First-principles data

compound  system  functional  remark  log10 of the site-normalized net reaction rate in s⁻¹ at 150 °C, with competing channels neglected  log10 of the site-normalized net reaction rate in s⁻¹ at 250 °C, with competing channels neglected  log10 of the site-normalized net reaction rate in s⁻¹ at 350 °C, with competing channels neglected
amorphous SiO2 with 4.1 OH per nm²  reaction Ru(dmbd)(CO)3 → Ru(dmbd)(CO)2* + CO (Ru(dmbd)(CO)3 = tricarbonyl(2,3-dimethylbutadiene)ruthenium) at a full inhibitor layer of trimethoxy(propyl)silane (bound by Si(nPr)(OMe)3 + H* → SiC5H13O2* + CH4O; 2.8 per nm²), 1.45 nm² cell, gas at 10 Pa  transition-state theory on optB88-vdW//r2SCAN+rVV10  not checked against measurements; from a constrained structure, not a true saddle; one patch of a glass that a learned potential made; the final products' energy is unknown; the slab has a lower form; with estimated vibrations  -54.1  -44.5  -37.9